reaction Cu(CH3N(CH3)CH2C(CH3)O)(dmap)* → Cu(dmap)* + CH3N(CH3)CH2C(CH3)O* on Al/Cu-terminated θ-CuAl2(101), dmap: 1-dimethylamino-2-propoxide; optB88-vdW//rev-vdW-DF2 (remark: this method puts whole depositions too far uphill; a bond is so stretched that an adsorbate may be little more than its pieces); Δ_rE for separately adsorbed species -1.25 eV
GeH4(ads) on bare monoclinic-phase HfO2(001), coverage 0.95 per nm², reacted: split into GeH3 (on O) and H (on Hf), 1 Ge-H bond opened; ωB97M-V//r2SCAN+rVV10 (remark: not checked against measurements; the surface is metastable, as it has a lower form; other products may be lower); reaction energy for chemisorption from the gas, with reaction at the surface (negative = exothermic) -1.10 eV
amorphous InZnO_x (In/Zn = 5/1), random atom, free of defects; LAK ΔSCF on r2SCAN geometries (remark: not checked against measurements; a learned potential made the glass); mean In 3d core-level binding-energy shift over 14 sites (relative to the In mean in the defect-free film) -0.07 eV; ΔBE(In 3d) relative to the In mean in the defect-free film (min of 14 sites) -0.45 eV; In 3d core-level binding energy shift relative to the In average in the defect-free film (maximum over 14 sites) 0.33 eV; 1σ spread of the In 3d core-level binding-energy shift over 14 sites 0.24 eV; In 3d BE shift vs. the defect-free film's In mean (average of the 3 sites with 5 O as bonded neighbors) 0.06 eV; In 3d BE shift vs. the defect-free film's In mean (average of the 11 sites with 6 O as bonded neighbors) -0.10 eV
β-Ga2O3, clean (010) surface, ordered monolayer of the sulfonic acid C4H10O3S (R-SO3H → RSO3* + H*, R = butyl, H* on a surface anion), 2.91 molecules per square nanometre, with 2 in the computational cell; rev-vdW-DF2 (remark: not checked against measurements; the uncoated surface has a lower, rebuilt form); per-molecule reaction energy ΔE_r (from the uncoated surface and gaseous reactant, ΔE_r < 0 favorable) -3.18 eV; reaction energy per unit area relative to the uncoated surface and gas-phase molecules (negative = favorable) -9.2 eV/nm²
amorphous phase of LaAlO3, reaction Al-O + NH3 → Al-NH2 + H-O of one molecule with one Al-O bond, Al–O scission at a site chosen as representative, 1.81 Å bond, target Al bound to 4 O, leaving-group O shared by 2 Al and 2 La at 94°, 97° and 158° to the cleaved bond; r2SCAN on r2SCAN+rVV10 geometries (remark: the same calculation in r2SCAN+rVV10 missed its lab check on reaction energies; a learned potential made the glass; other bonds change too; the search is unsure in glasses with a metal; the attacked bond doesn't fully break; the search may have missed a lower form); ΔE_rxn (vs. free molecule + empty glass, negative = favourable) 2.29 eV
acid-promoted Si-C bond cleavage of SiF3-CH2F by H3O⁺ in aqueous solution, a cluster model for as-deposited and plasma-treated low-k dielectrics, explicit solvation by 3 further H2O, 1 mol dm⁻³ etchant, by an associative mechanism; DLPNO-CCSD(T)/CBS//B3LYP-D4 plus ωB97M-V/SMD solvation (remark: this method missed its lab check; in ωB97M-V/SMD it lies below a neighboring minimum, so is no barrier from that side; probably too high, as the hydronium must stay beside the bond); G_rel of the Si–O bond-forming, H-transfer transition state TS1 (25 °C, zero at separated reactants) 46.7 kJ mol⁻¹
Ge substituting for Ga near the a-HfO2/a-InGaZnO4 interface, 2.9 Å deep in a-InGaZnO4, measured from interface 1; HSE06 hybrid DFT (remark: one site in one model; shallow levels aren't counted); equilibrium charge state over the entire bandgap of amorphous InGaZnO4 1 e
cubic BN (F-43m) with Si on 6.25% of the B sites (5.3×10²¹ cm⁻³), periodic array of neutral dopants, at the undoped r2SCAN lattice, no spin-orbit coupling; LAK on r2SCAN geometries (remark: not checked against measurements); Fermi energy measured from the bottom of the conduction band for rigid filling of the undoped host bands with as many electrons 1.097 eV; electronic density of states at E_F from the undoped band structure, rigidly filled with the same number of conduction electrons 8.2e+21 per eV per cm³
W diffusion along the Σ19 (116)[1-10] symmetric tilt grain boundary in bcc Mo; DFT (PBEsol) (remark: the same calculation in r2SCAN missed its lab check); W–V pair migration energy along [33-1] (Mo sites) 2.36 eV; W interstitial(cy) migration barrier along [1-10] 1.22 eV; W interstitial(cy) migration barrier along [33-1] 2.96 eV
amorphous In-Ga oxide (In:Ga = 1:2), O atom (neighbours Ga at 1.81 Å (which has 4 O), Ga at 1.83 Å (4 O), In at 2.21 Å (5 O)), defect-free, quenched sample 3, 1 eV broadening, energy scale calibrated to ZnO's measured peak; r2SCAN with half a core hole (remark: not checked against measurements; a learned potential made the glass); O K-edge absorption cross section at the 1st of 3 peaks 1.31 Mb; oxygen K-edge photoabsorption cross section at peak 2 of 3 0.86 Mb; σ_abs at the 3rd of 3 O K-edge peaks 0.51 Mb
zinc-blende ZnS [F-43m], P on Zn's site; HSE06 hybrid DFT; closest phosphorus–sulfur distance, charge state -1 2.30 Å; phosphorus displacement from the lattice site in the -1 charge state 0.84 Å; closest phosphorus–sulfur distance, charge state -2 2.28 Å; phosphorus displacement from the lattice site in the -2 charge state 1.42 Å
amorphous GaZnO_x (Ga/Zn = 1/1), O atom (bonded to 1 Ga and 3 Zn; to 3 Zn without the defect; 3.10 Å from the defect) at an O vacancy holding two H (charge +2; as one H on metal and a hydroxyl; the missing O was bonded to 2 Ga and 1 Zn; nearest metals Zn at 1.7 Å, Ga at 1.8 Å, Ga at 3.0 Å, Ga at 3.1 Å and Ga at 3.6 Å); r2SCAN meta-GGA (remark: not checked against measurements; a learned potential made the glass; includes a lasting rearrangement of the glass; without the cell's charged background, about 0.2 eV higher per unit of positive charge; with the core hole its sign may differ); initial-state contribution to the O 1s binding energy shift from the average over O atoms in the defect-free film 0.62 eV; initial-state O 1s core-level binding energy shift relative to the same atom in the defect-free structure 1.14 eV
fluorinated anatase TiO2(101), with 5.2 terminal F and 5.2 bridging F per nm², after adsorbing 5.2 HF per nm², reaction HF(g) → HF(surface, split or whole), 1.16 nm² cell; rev-vdW-DF2//r2SCAN+rVV10 (remark: not checked against measurements; a rebuilt layer, which a real surface needn't reach); integral reaction energy at this coverage, averaged from zero coverage -0.70 eV; average reaction energy from 3.4 per nm² to this coverage -0.71 eV
a-SiO2 (4.1 OH/nm²), band of the Si-O stretch of OH bonded to Si (the lower in wavenumber of 2 such; 2 modes per cell) at the reacting site after the step O-H* + SiMe3(OMe) → O-SiMe2(OMe)* + CH4, computational cell 1.5 nm² in area; DFT (PBEsol) (remark: one small patch, and a learned potential made the glass; the product may have lower forms); mean internuclear distance r of the bonds taking part in the stretch 1.631 Å
a-InGaZnO (In:Ga:Zn = 2:1:2), O atom (bonded to 1 In and 3 Zn; 3.47 Å from the defect) at an O vacancy (charge 0; the missing O was bonded to 1 In, 1 Ga and 1 Zn; nearest metals Ga at 1.7 Å, Zn at 1.8 Å, Zn at 2.6 Å, In at 2.9 Å and Ga at 3.7 Å); HSE06 on r2SCAN geometries (remark: such values missed their lab check; a learned potential made the glass); ¹⁷O quadrupolar coupling constant C_Q -2.32 MHz
one Ir adatom at the triangular-microfaceted B step of the Pt(111) surface; RPBE (remark: the same calculation in r2SCAN+rVV10 missed its lab check on metal adatoms; the program warned about an electronic state; functionals disagree on its spin); E_ad at the lower side of the step edge (isolated-atom reference, negative = stable) -4.956 eV